Compound; Symmetry; Case; Method; Remark; Highest zone-center phonon [cm⁻¹]
ordered Sn0.25Si0.75C; P-43m, no. 215; uniaxially strained by -1.2% along [111]; r2SCAN; without LO-TO splitting; 816
SnMg; Fm-3m; -; PET-OMat-S (machine-learned potential); without LO-TO splitting; 202
AlMgNaSe3; C2/c, no. 15; -; MACE-MPA-0 (machine-learned potential); without LO-TO splitting; 421
HfMo2N3; C2/m, no. 12; -; PET-MAD-S 1.6 (machine-learned potential); without LO-TO splitting; 578